| compound | space group | case | method | result | experimental value |
|---|---|---|---|---|---|
| Mo$_{3}$Ni | Pm$\bar{3}$m | - | PBEsol | bulk elastic modulus 264 GPa | - |
| silicon(IV) oxide (SiO$_{2}$) | Fd$\bar{3}$m | +2.4% uniaxial strain along [001] | PBE+D3(BJ) | strain energy 2.484 meV/atom; applied uniaxial stress (σ > 0 for tension) 2.058 GPa | - |
| Ge$_{2}$SbScTe$_{5}$ | P3m1 | - | rev-vdW-DF2 | a-axis lattice constant 4.214 Å; c lattice constant 17.08 Å; crystallographic density D$_{x}$ 6.007 g/cm^3; average nearest-neighbour interatomic distance 2.930 Å | - |
| ordered Si$_{0.5}$Ge$_{0.5}$ | R3m | - | PBE0 | computed bandgap energy 1.68 eV | Si0.5Ge0.5 (alloy, amorphous): optical gap 1.43 eV (film, hydrogenated a-Si,Ge:H, about 50 at.% Ge, magnetron sputtered, Tauc plot) |